DFT results

Sr2Nb2S7 (Cmc21, No. 36); r2SCAN meta-GGA; volume per atom 24.3 Å3/atom
A15 Mo3Sn (Pm-3n); r2SCAN meta-GGA; near-Fermi-level density of states (DOS, window half-width ≈ 0.2 eV) 0.554 states/eV per atom